Computed values

At the r²SCAN level, a-(Al2O3)0.709(TiO2)0.291 (remark: a learned potential made the glass) shows a static dielectric constant of 10.970.

According to r²SCAN, amorphous Ge37Se63 (remark: a learned potential made the glass) has a static dielectric constant of 10.950.

At the r²SCAN level, a-(Sc2O3)0.297(Ta2O5)0.266(ZrO2)0.438 (remark: a learned potential made the glass) shows a static dielectric constant of 21.314.

According to r²SCAN, amorphous Hf61Ba27W12 oxide (remark: a learned potential made the glass) has a static dielectric constant of 14.016.

At the r²SCAN level, a-Ge9Se91 (at.%) (remark: a learned potential made the glass) shows a static dielectric constant of 8.376.

At the r²SCAN level, amorphous Si39Te61 (remark: a learned potential made the glass) shows a static dielectric constant of 11.312.

According to r²SCAN, amorphous Nb35La34Zr31 oxide (remark: a learned potential made the glass) has a static dielectric constant of 23.071.

According to r²SCAN, amorphous As27Ge25Te48 (remark: a learned potential made the glass) has a static dielectric constant of 18.560.

At the r²SCAN level, a-(Nb2O5)0.5(GeO2)0.438(Ta2O5)0.062 (remark: a learned potential made the glass) shows a static dielectric constant of 16.763.

According to r²SCAN, a-Ge32Te29S39 (at.%) (remark: a learned potential made the glass) has a static dielectric constant of 12.231.

According to r²SCAN, a-(ZnO)0.586(SnO2)0.309(Ga2O3)0.105 (remark: a learned potential made the glass) has a static dielectric constant of 13.016.

According to r²SCAN, amorphous Ta61Si34Hf5 oxide (remark: a learned potential made the glass) has a static dielectric constant of 12.167.